Calculated properties

CaGaN [P4/nmm]
functional: r2SCAN+rVV10
theoretical band gap: 0.00 eV

manganese titanium oxide Mn$_{2}$TiO$_{6}$ [P$\bar{3}$1m]
functional: HSE06 hybrid DFT
theoretical band gap: 2.97 eV

Cd2ZnTe3 [Imm2]
functional: HSE06 hybrid DFT
theoretical band gap: 1.64 eV

Ca$_{7}$Ge$_{3}$N$_{2}$ [C2/m]
functional: HSE06 hybrid DFT
theoretical band gap: 0.00 eV

Tl2WO4 [P-3m1]
functional: HSE06 hybrid DFT
theoretical band gap: 4.02 eV

gadolinium gallium garnet (GGG)
functional: HSE06 hybrid DFT
theoretical band gap: 5.17 eV
expt.: band gap 5.7 eV (garnet, 298 K)

Ca2ZnSi3 [Fmmm]
functional: r2SCAN meta-GGA
theoretical band gap: 0.00 eV

Rb2CuTaS4 [Fddd]
functional: HSEsol
theoretical band gap: 3.40 eV